Q: What does DFT-r2SCAN give for TaLi2KSi4O12 (C2)?
A: The bulk modulus is 74 GPa.

Task: estimate the DFT-r2SCAN result for Zr8C3Se6 (P2_1/m).
Answer: bulk modulus 120 GPa

Q: What does DFT-r2SCAN give for CsSbSe2 (C2/c)?
A: The bulk modulus is 10 GPa.

Task: estimate the DFT-r2SCAN result for Sn7BeCo16Fe8 (Fm-3m).
Answer: bulk modulus 185 GPa

Task: estimate the DFT-r2SCAN result for Zr3O (R32).
Answer: bulk modulus 141 GPa

Q: What does DFT-r2SCAN give for GaNbCo2 (Fm-3m)?
A: The bulk modulus is 206 GPa.

Q: What does DFT-r2SCAN give for N3H12NaSn4F12 (P1)?
A: The bulk modulus is 15 GPa.

Task: estimate the r2SCAN+rVV10 result for SnCuAgTe3 (P2_1/m).
Answer: bulk modulus 41 GPa

Q: What does r2SCAN+rVV10 give for La3AsTe3 (Pnma)?
A: The bulk modulus is 49 GPa.

Q: What does DFT-r2SCAN give for NbTaC (Pmc2_1)?
A: The bulk modulus is 256 GPa.

Task: estimate the DFT-r2SCAN result for PtHfGe (Pnma).
Answer: bulk modulus 190 GPa

Task: estimate the DFT-r2SCAN result for LiAlO2 (lithium aluminate) (Pmmn).
Answer: bulk modulus 159 GPa

Q: What does r2SCAN+rVV10 give for ScNa3Cl6 (R-3)?
A: The bulk modulus is 27 GPa.

Q: What does DFT-r2SCAN give for Hf15NiO32 (P1)?
A: The bulk modulus is 219 GPa.

Task: estimate the DFT-r2SCAN result for CsAlO4Te (Cmc2_1).
Answer: bulk modulus 25 GPa

Q: What does DFT-r2SCAN give for SnAl2In6ZnN10 (P2_1)?
A: The bulk modulus is 155 GPa.

Task: estimate the DFT-r2SCAN result for TlCoWTa (I4/mmm).
Answer: bulk modulus 134 GPa

Q: What does r2SCAN+rVV10 give for Ga2MgGeP4 (I-4)?
A: The bulk modulus is 81 GPa.

Task: estimate the r2SCAN+rVV10 result for Pb2RbBr5 (I4/mcm).
Answer: bulk modulus 21 GPa

Task: estimate the DFT-PBEsol result for Zr2NaN3 (Immm).
Answer: bulk modulus 182 GPa

Task: estimate the r2SCAN+rVV10 result for Zr4TeSe7 (P3m1).
Answer: bulk modulus 32 GPa

Task: estimate the r2SCAN+U result for BiCoO3 (bismuth cobaltite) (R-3).
Answer: bulk modulus 36 GPa

Task: estimate the r2SCAN+rVV10 result for HgBa2Se2 (P4_2/mcm).
Answer: bulk modulus 30 GPa

Q: What does DFT-r2SCAN give for Cu3Y8LiP4O8 (Aem2)?
A: The bulk modulus is 125 GPa.